Calculated properties

Within r²SCAN, Al2As4BGa (space group R3m) is found to have a hole conductivity effective mass (directional harmonic mean) of 0.179 m0.